orthorhombic Zr₂NbCN₂ (Imm2)
functional: PET-MAD-S 1.6 (machine-learned potential)
volume: 12.0 Å³ per atom

MnFe3 (R-3m)
functional: GGA-PBE
magnetic moment: 1.77 μB per atom

monoclinic BiInSb₂Te₆ (Cm), atomically thin sheet, 1 layer
functional: PBE+D3(BJ)
remark: doubtful
ionization energy: 4.93 eV

trigonal VNbCN (P3m1)
functional: SevenNet-0 (machine-learned potential)
lowest optical phonon at the zone centre (negative if imaginary): 74.74 cm⁻¹

orthorhombic Nb₂WMoS₈ (Pmm2), Ta substituting for Nb (Ta(Nb)) (site 2 of 2), 1 in 4
functional: r²SCAN+rVV10
lattice constant a: 3.261 Å
lattice constant b: 12.12 Å
lattice constant c: 5.650 Å
mean distance from the doped site to its 6 nearest neighbours: 2.447 Å
change in volume per atom: 0.223 %

HfTiSi3Ge (Cm)
functional: BLYP
density of states within about 0.4 eV of the Fermi level: 0.305 states/eV per atom

cubic Co(111) (Fm3̄m), 6.0 Å film
functional: PW91
magnetic moment: 1.71 μB per atom

trigonal Mg₂ZnCd₃SSe₅ (P3m1)
functional: r²SCAN+rVV10
volume: 26.0 Å³ per atom

orthorhombic PbCdSe₂(100) (Pmn2₁), 8.1 Å film
functional: HSE06@PBE
calculated band gap: 1.82 eV

wurtzite ZnTe(112̄0) (P6₃mc), 12.8 Å film
functional: GGA-PBEsol
ionization energy: 5.21 eV
experimental value: ZnTe (F-43m): ionisation energy = 5.79 eV

monoclinic MgZn₄Se₃Te₂ (Cm)
functional: r²SCAN
lattice constant a: 13.83 Å
lattice constant b: 4.181 Å
lattice constant c: 10.24 Å
β of the conventional cell: 119.6 °

tetragonal ScInN₂(110) (P4/mmm), 6.8 Å film
functional: GGA-PBEsol
mean distance to the nearest neighbour: 2.226 Å
distance between the film's outermost nuclei: 4.619 Å
shortest distance between two atoms: 2.172 Å

orthorhombic BaHgGeSe₄ (Ama2), Si substituting for Ge (Si(Ge)), 1 in 4
functional: GGA-PBE
lattice constant a: 11.52 Å
lattice constant b: 11.23 Å
lattice constant c: 6.786 Å
mean distance from the doped site to its 4 nearest neighbours: 2.310 Å
change in volume per atom: -0.581 %

delta-HfN, neutral vacancy on the N sublattice (V(N)), 32-atom cell, Hf-rich
functional: GGA-PBE
formation energy: -0.38 eV

ZrSSe, neutral vacancy on the Se sublattice (V(Se)) (site 2 of 3) in a sheet, 24-atom cell, from the pure elements
functional: DFT-LDA
remark: doubtful: it includes the strain energy of another functional's geometry
formation energy: 2.51 eV

Ir3Ge7-type Mo₃Sb₇, Ge substituting for Sb (Ge(Sb)) (7-fold site), 1 in 28
functional: MACE-MPA-0 (machine-learned potential)
substitution energy: 0.13 eV